{"formula": "hexagonal Ti2SiN", "sg": "No. 194", "case": "compare: mixture", "xc": "GGA-PBEsol", "DFT energy gap at the PBEsol level [eV]": 0.00}